Simulation summary

CdZn4O5 in I-4m2 by M06-2X → calculated maximum bandgap in the neighbourhood of the Fermi energy 5.205 eV, calculated energy of the lowest unoccupied state relative to the highest occupied state 5.205 eV
Ni₉PtMn₂ in Cmmm, neutral interstitial C, supercell of 24 atoms by r2SCAN meta-GGA → DOS within ~0.4 eV of E_F 0.858 states/eV per atom, spin polarization P close to the Fermi level -45.90 %, total spin moment m_s of the cell 25.57 μ_B, largest local spin magnetic moment μ_spin 3.710 μ_B
PdNbGe in P-62m, neutral Pd antisite on the Ge site (next to 6 Nb and 3 Pd), 27-atom supercell, elemental reference states by r2SCAN meta-GGA → formation energy E_f 1.28 eV
disodium tetraselenide in I-42d, Sr incorporated on the Na sublattice (site 1 of 2), 1 of 16 replaced by HSE06 hybrid DFT (remark: doubtful: it includes the strain energy of another functional's geometry) → substitution energy E_sub -1.26 eV
(101) PdCo₄Sc₅ surface in P4/mmm, 9.1 Å thick film by PET-OMat-S (machine-learned potential) → specific surface energy 1.81 J/m^2
Zn₄HgTe₅ in I-4m2 by HSEsol → calculated E_g 1.43 eV
PtTaSe₃Te in Cm, 2D form, 2L by r2SCAN+D3(BJ) → mean nearest-neighbour distance 2.543 angstrom, thickness excluding van der Waals radii 9.835 angstrom, mean layer spacing 6.324 angstrom
(11-20) NiIrSi₄ surface in R-3m, 3.9 Å thick film by SevenNet-l3i5 (machine-learned potential) → specific surface energy 1.21 J/m^2
BaB₂VO₆ in R-3, Be incorporated on the B sublattice, 1 of 8 replaced by HSE06 hybrid DFT (remark: doubtful: it includes the strain energy of another functional's geometry) → substitution energy E_sub 2.06 eV
K2Sr2STe2 in Immm by BEEF-vdW → E_form -1.46 eV atom⁻¹
Ti6Bi2N in P-3m1, neutral O interstitial, 27-atom cell by r2SCAN meta-GGA → DOS within ~0.4 eV of E_F 0.953 states/eV per atom
(11-20) BiSrBaAt surface in R3m, 7.5 Å thick film by DFT (PBEsol) → specific surface energy 0.53 J/m^2
LaAgGeTe3 in P21/m, neutral Te-on-Ge antisite, 24-atom cell, from the pure elements by r2SCAN+SOC (remark: doubtful: it includes the strain energy of another functional's geometry) → formation energy E_f 1.25 eV
ThBaP₂O₈ in C2/c by mTASK → calculated maximum bandgap in the neighbourhood of the Fermi energy 6.465 eV, calculated energy of the lowest unoccupied state relative to the highest occupied state 6.465 eV
Pd₆Ca₂Si in R-3m, Pb incorporated on the Si sublattice, 1 of 4 replaced by DFT (PBEsol) → DOS within ~0.4 eV of E_F 0.250 states/eV per atom
Cr₂Ti in Fd-3m by MS1 → DOS within ~0.4 eV of E_F 0.625 states/eV per atom
tin dichloride in C2/m, neutral Cl vacancy (site 2 of 3), in the chlorine-rich limit, using a cell of 27 atoms by DFT-LDA (remark: doubtful: it includes the strain energy of another functional's geometry) → formation energy E_f 3.16 eV
(100) FeSrB surface in P4/nmm, 5.5 Å thick film by optB88-vdW → net magnetization 0.24 μB per atom
(100) K₂HOBr surface in P2₁/m, 12.6 Å thick film by r2SCAN meta-GGA → calculated E_g 4.04 eV
(100) VCs₂F₄ surface in I4/mmm, 8.5 Å thick film by DFT (PBEsol) (remark: not the ground state) → specific surface energy 0.37 J/m^2
(10-10) RhKTe₂ surface in P-3m1, 10.6 Å thick film by r2SCAN meta-GGA → VBM depth below vacuum 4.15 eV
SrRuTeO6 in P312, neutral Te interstitial, 27-atom cell, from the pure elements by r2SCAN+D3(BJ) (remark: doubtful: it includes the strain energy of another functional's geometry) → formation energy E_f 3.97 eV
Al₄Ga₆As₅P₃Sb₂ in C2 by MACE-MPA-0+D3(BJ) (machine-learned potential) → polycrystalline P-wave velocity 5.281 km/s, transverse sound velocity v_t of the polycrystalline aggregate 2.804 km/s, θ_D from the mean sound velocity 327.8 K
InGa4As5 in Cm, (010) surface, 8.1 Å film by HSE06 hybrid DFT → VBM depth below vacuum 5.37 eV